CdZn₅O₆ (Pm), Mn_Zn (site 4 of 5), on 1 of 10 sublattice sites by HSE06 => calculated energy separation between the highest filled and lowest empty states 1.107 eV, total magnetization of the cell 5 μB, maximum site-projected spin moment 4.225 μB
Cd₇ZnS₈ (Imm2), Tl_Cd (site 3 of 4), on 1 of 14 sublattice sites by HSE06 => calculated energy separation between the highest filled and lowest empty states 0.000 eV
InAlAsSb (P3m1), Mg_In (next to 1 As and 3 Sb), on 1 of 8 sublattice sites by r²SCAN+rVV10 (remark: doubtful: the moment doesn't fit the electron count, so bands are partly filled on this k-mesh) => calculated energy separation between the highest filled and lowest empty states 0.000 eV
Ga₈PAs₄Sb₃ (R3m), neutral P_Sb (site 1 of 3), 48-site supercell by PBEsol => calculated energy separation between the highest filled and lowest empty states 0.000 eV
stannite-type Cu₂ZnGeSe₄, Mn_Zn, on 1 of 4 sublattice sites by MS0 => calculated energy separation between the highest filled and lowest empty states 0.018 eV
21R-SiC (R3m), Mn_Si (site 1 of 7), doped with 14.3% manganese by LDA (remark: doubtful: the moment doesn't fit the electron count, so bands are partly filled on this k-mesh) => calculated energy separation between the highest filled and lowest empty states 0.000 eV
SiGe (P1), neutral V_Ge (site 3 of 7), 28-site supercell by HSE06 (remark: doubtful: the k-mesh, or the interpolation on it, may be too coarse) => calculated energy separation between the highest filled and lowest empty states 0.000 eV, total magnetization of the cell 0.500 μB, maximum site-projected spin moment 0.102 μB
BiSb₁₁Te₁₂ (P3̄m1), middle pair by rVV10 => calculated energy separation between the highest filled and lowest empty states 0.000 eV
GaAl₃N₂P₂ (P3m1) by HSE06 => calculated energy separation between the highest filled and lowest empty states 0.051 eV
AuCoF6, neutral F vacancy (site 2 of 3) in a sheet, 32-atom cell by PBEsol => calculated energy separation between the highest filled and lowest empty states 0.159 eV
GeSb₂Te₄ (R3m), Pt_Ge, on 1 of 4 sublattice sites by SOGGA => calculated energy separation between the highest filled and lowest empty states 0.000 eV
SrAl₂As₂ (P6₃/mmc), neutral Srᵢ, 40-site supercell by PBEsol => calculated energy separation between the highest filled and lowest empty states 0.039 eV